First-principles data

SrPbZr2O6 [Pmm2, no. 25]
functional: WC
remark: doubtful: it includes the strain energy of another functional's geometry
formation enthalpy: -2.95 eV atom⁻¹

KScHf2O6 [Pmm2, no. 25]
functional: GGA-PBEsol
formation enthalpy: -3.20 eV atom⁻¹

Na2Li2Se3O [P3m1, no. 156]
functional: r2SCAN+D4
remark: doubtful: it includes the strain energy of another functional's geometry
formation enthalpy: -0.97 eV atom⁻¹

PbZrO2Br2 [P4mm, no. 99]
functional: vdW-DF-cx
remark: doubtful: it includes the strain energy of another functional's geometry
formation enthalpy: -2.32 eV atom⁻¹

cubic Sr2MgWO6
functional: GGA-PBE
formation enthalpy: -2.78 eV atom⁻¹

TiTeO4 [Cmmm, no. 65]
functional: GGA-PBEsol
formation enthalpy: -1.99 eV atom⁻¹

CSi3 [P-4m2, no. 115]
functional: GGA-PBE
formation enthalpy: 0.22 eV atom⁻¹

Ta2Nb2CN3 [P-6m2, no. 187]
functional: AM05
remark: doubtful: it includes the strain energy of another functional's geometry
formation enthalpy: -0.91 eV atom⁻¹